First-principles data

Q: What does scalar-relativistic LDA give for a neutral Ar atom interacting with a neutral Pt atom in vacuum (collision: head-on, energy: CM frame, electronic state: lowest found) (remark: not checked against measurements; lacks spin-orbit coupling, which matters here)?
A: The closest-approach distance at 1 eV is 1.830 Å, the closest-approach distance at 3 eV is 1.715 Å, the closest-approach distance at 10 eV is 1.536 Å, the closest-approach distance at 30 eV is 1.325 Å and the closest-approach distance at 100 eV is 1.069 Å.

Task: estimate the r2SCAN+rVV10 result for NH2 on Si(100)-(2×1) where every dimer carries one OH on one atom and one H on the other, the OH always on the same side of the row (non-dissociative adsorption, θ = 0.85 nm⁻²) (remark: a self-trapped state could be lower; the gap nearly closes, so it's sensitive to the cell and method; at best metastable, as a reacted form is lower in r2SCAN+rVV10; a bond of the surface opens).
Answer: nonlocal dispersion component of E_ads -0.15 eV, change in zero-point energy upon adsorption 0.19 eV and highest adsorbate harmonic frequency 3622 cm^-1